CuTe (space group R-3m)
functional: r²SCAN+D4
total magnetic moment per atom: 0.00 μ_B/atom